gas-phase reaction NbO(NH2)3 → NbO(NH2)2 + NH2 by PBE0-D3(BJ) (remark: not checked against measurements) -> bond dissociation enthalpy at 298 K 384.6 kJ/mol, reaction entropy at 298 K and 1 bar 156 J/(mol K)
gas-phase reaction PPhCl2 → PCl2 + Ph by r2SCAN-D4//PBE0-D3(BJ) (remark: not checked against measurements) -> bond dissociation enthalpy at 298 K 304.0 kJ/mol
gas-phase reaction Ta(NEt)Me3 → Ta(NEt)Me2 + Me by CCSD(T)//PBE0-D3(BJ) -> bond dissociation enthalpy at 298 K 336.4 kJ/mol
gas-phase reaction SiEtF3 → SiF3 + Et by r2SCAN-D4//PBE0-D3(BJ) -> bond dissociation enthalpy at 298 K 375.0 kJ/mol
gas-phase reaction Hf(CH2SiMe3)Cl3 → HfCl3 + CH2SiMe3 by ωB97M(2)//PBE0-D3(BJ) (remark: not checked against measurements) -> bond dissociation enthalpy at 298 K 343.5 kJ/mol
gas-phase reaction SnMe3(iBu) → SnMe3 + iBu by ωB97M-V//PBE0-D3(BJ) -> bond dissociation enthalpy at 298 K 281.2 kJ/mol, Gibbs energy of reaction at 298 K and 1 bar 226 kJ/mol, Gibbs energy of reaction at 500 K and 1 bar 186 kJ/mol, Gibbs energy of reaction at 700 K and 1 bar 146 kJ/mol
gas-phase reaction NbF5(C2H4) → NbF5 + C2H4 by ωB97M(2)//PBE0-D3(BJ) (remark: not checked against measurements) -> bond dissociation enthalpy at 298 K 36.5 kJ/mol
the gas-phase reaction Ru(tBu-amd)2(CO)2 → Ru(tBu-amd)2(CO) + CO, tBu-amd: N,N'-di-tert-butylacetamidinato by r2SCAN-D4//PBE0-D3(BJ) (remark: this method missed its lab check) -> bond dissociation enthalpy at 298 K 201.5 kJ/mol
gas-phase reaction Mg(acac)2(NHMe2) → Mg(acac)2 + HNMe2, acac: acetylacetonato by CCSD(T)//PBE0-D3(BJ) (remark: not checked against measurements) -> bond dissociation enthalpy at 298 K 68.8 kJ/mol
gas-phase reaction BH2(OtBu) → BH(OtBu) + H by CCSD(T)//PBE0-D3(BJ) (remark: not checked against measurements) -> bond dissociation enthalpy at 298 K 431.4 kJ/mol
the gas-phase reaction IrCp(cod) → IrCp + cod, cod: 1,5-cyclooctadiene by CCSD(T)//PBE0-D3(BJ) (remark: not checked against measurements) -> bond dissociation enthalpy at 298 K 508.4 kJ/mol
gas-phase reaction BH2Br → BHBr + H by r2SCAN-D4//PBE0-D3(BJ) (remark: not checked against measurements) -> bond dissociation enthalpy at 298 K 414.0 kJ/mol
gas-phase reaction RuCpEt(CO)2 → RuCpEt(CO) + CO by ωB97M-V//PBE0-D3(BJ) (remark: this method missed its lab check) -> bond dissociation enthalpy at 298 K 132.9 kJ/mol, Gibbs energy of reaction at 298 K and 1 bar 88 kJ/mol, Gibbs energy of reaction at 500 K and 1 bar 56 kJ/mol, Gibbs energy of reaction at 700 K and 1 bar 25 kJ/mol
gas-phase reaction YCl2(OSiMe3) → YCl2 + OSiMe3 by CCSD(T)//PBE0-D3(BJ) (remark: not checked against measurements) -> bond dissociation enthalpy at 298 K 571.5 kJ/mol
the gas-phase reaction TiCp(OH)3 → TiCp(OH)2 + OH by r2SCAN-D4//PBE0-D3(BJ) (remark: not checked against measurements) -> bond dissociation enthalpy at 298 K 406.3 kJ/mol
gas-phase reaction Cu(nacnac)(N2) → Cu(nacnac) + N2, nacnac: N,N'-dimethyl-2,4-pentanediiminato by PBE0-D3(BJ) (remark: this method missed its lab check) -> bond dissociation enthalpy at 298 K 62.0 kJ/mol, reaction entropy at 298 K and 1 bar 138 J/(mol K)
the gas-phase reaction ZnMe(NiPr2) → ZnMe + NiPr2 by ωB97M-V//PBE0-D3(BJ) (remark: not checked against measurements; unsure, as CCSD(T) disagrees) -> bond dissociation enthalpy at 298 K 301.0 kJ/mol, Gibbs energy of reaction at 298 K and 1 bar 252 kJ/mol, Gibbs energy of reaction at 500 K and 1 bar 216 kJ/mol, Gibbs energy of reaction at 700 K and 1 bar 180 kJ/mol
gas-phase reaction HfCp2(NMe2)2 → HfCp2(NMe2) + NMe2 by ωB97M(2)//PBE0-D3(BJ) (remark: not checked against measurements) -> bond dissociation enthalpy at 298 K 318.7 kJ/mol
gas-phase reaction WO2Et2 → WO2Et + Et by ωB97M-V//PBE0-D3(BJ) -> bond dissociation enthalpy at 298 K 307.3 kJ/mol, Gibbs energy of reaction at 298 K and 1 bar 254 kJ/mol, Gibbs energy of reaction at 500 K and 1 bar 216 kJ/mol, Gibbs energy of reaction at 700 K and 1 bar 178 kJ/mol
the gas-phase reaction YCl2(SH) → YCl2 + SH by ωB97M(2)//PBE0-D3(BJ) (remark: not checked against measurements) -> bond dissociation enthalpy at 298 K 385.9 kJ/mol
gas-phase reaction Sc(vinyl)3 → Sc(vinyl)2 + vinyl by CCSD(T)//PBE0-D3(BJ) (remark: not checked against measurements) -> bond dissociation enthalpy at 298 K 364.6 kJ/mol
gas-phase reaction SiH3(NSi2H6) → SiH3 + NSi2H6, NSi2H6: disilylamido by PBE0-D3(BJ) (remark: not checked against measurements) -> bond dissociation enthalpy at 298 K 435.5 kJ/mol, reaction entropy at 298 K and 1 bar 182 J/(mol K)
the gas-phase reaction InF3(NH2Me) → InF3 + MeNH2 by PBE0-D3(BJ) (remark: this method missed its lab check) -> bond dissociation enthalpy at 298 K 148.6 kJ/mol, reaction entropy at 298 K and 1 bar 138 J/(mol K)
gas-phase reaction YCp2(NHtBu) → YCp2 + NHtBu by r2SCAN-D4//PBE0-D3(BJ) (remark: not checked against measurements) -> bond dissociation enthalpy at 298 K 366.8 kJ/mol